Computed values

Calculations on HfFeGe (#129) with PBEsol yield a lowest q = 0 optical phonon frequency ν_opt (minus sign if imaginary) of 88.75 cm-1.
Calculations on the point defect C_O (site 1 of 4) in Sr3Sn2O7 (#63) (1 of 14 replaced) with BLYP yield a computed maximum bandgap in the neighbourhood of the Fermi energy of 1.026 eV and a computed highest occupied to lowest unoccupied eigenvalue gap of 1.026 eV.
With PBEsol, we obtain for the point defect V_Ni^{0} (site 1 of 4) in Fe2RhNi9 (#123) (pure-element reservoirs, 48-atom supercell) an energy of formation of 1.51 eV.
Calculations on the point defect N_B in ZrFe3B2 (#191) (1 of 12 replaced) with r²SCAN yield a DOS near E_F (about ±0.4 eV) of 0.625 states/eV per atom, a DOS spin polarization near E_F of -39.86 %, a total magnetization of the cell of 18.58 μ_B and a maximum atom-resolved spin moment of 1.382 μ_B.
Calculations on the point defect Nb_Zr (next to 2 C and 4 N) in HfZrCN (#99) (1 of 12 replaced) with r²SCAN+SOC yield a DOS near E_F (about ±0.4 eV) of 0.228 states/eV per atom.
With LDA, we obtain for the (11-20) surface of SnGe4S2Te3 (R3m) (6.1 Å film) (remark: doubtful: it includes the strain energy of another functional's geometry) a surface energy γ of 0.54 J m-2.
Calculations on InGa5TeSe5 (#8) with r²SCAN+D3(BJ) yield a hole conductivity effective mass (directional harmonic mean) of 0.293 m₀.
Calculations on the point defect V_Ba^{0} (14-fold site) in Ba6Ag5Ga (#12) (pure-element reservoirs, 24-atom supercell) with r²SCAN+SOC (remark: doubtful: it includes the strain energy of another functional's geometry) yield an energy of formation of 0.90 eV.